DFT results

[r²SCAN] ruthenium aluminide (space group Pm-3m), under uniaxial tension along [111], all other stress components relaxed (remark: run without spin, though a magnetic state lies lower at the highest stress; past the first instability in r2SCAN): transverse strain (perpendicular to the load and to [1-10], at 15% tensile strain) = -3.6 %, transverse strain (perpendicular to the load and to [1-10], at 17.5% tensile strain) = -4.2 %, transverse strain (perpendicular to the load and to [1-10], at 20% tensile strain) = -4.9 %, transverse strain (perpendicular to the load and to [1-10], at 22.5% tensile strain) = -5.5 %, transverse strain (perpendicular to the load and to [1-10], at 25% tensile strain) = -6.0 %, transverse strain (perpendicular to the load and to [1-10], at 27.5% tensile strain) = -6.6 %
[r²SCAN+rVV10] single Ti atom on freestanding 1T-HfS2 monolayer with one S vacancy in the top S layer, in its adsorbed configuration, reached from the upper face (remark: this method missed its lab check): height above the sheet's mid-plane = 2.19 Å
[scalar-relativistic LDA] an isolated pair of neutral B and Ir atoms, lowest electronic state found, classical scattering by the repulsive part of the potential, by centre-of-mass energy (remark: not checked against measurements): momentum-transfer cross section (at 100 eV) = 2.45 Å², momentum-transfer cross section (at 300 eV) = 1.48 Å², momentum-transfer cross section (at 1000 eV) = 0.727 Å², momentum-transfer cross section (at 3000 eV) = 0.334 Å²
[a mean-field microkinetic model on RPBE//rev-vdW-DF2 (worse than guessing on published processes)] two-step thermal ALD of molybdenum on Mo(110) (bis(methylbenzene)molybdenum, then N2H4), doses: 10 Pa for 2 s then 100 Pa for 10 s, with 5 s purges (remark: this model missed its lab check; the model has no sink for the precursor's carbon, so any that stays limits growth; saturation is unsure, as dense layers rebuild the surface; no growth of Mo, with solid MoN favoured; that may be false, as this functional puts deposition too far uphill): net Mo growth per cycle (100 °C) = 0.00 atoms/nm²